{"formula": "cubic InSb(110) on cubic PbTe(110), fit 2", "xc": "r²SCAN+rVV10", "work of separation per unit area [J/m2]": 0.797, "shortest nearest-neighbor distance across the interface [Å]": 2.91, "interface dipole (ID) [eV]": 0.210}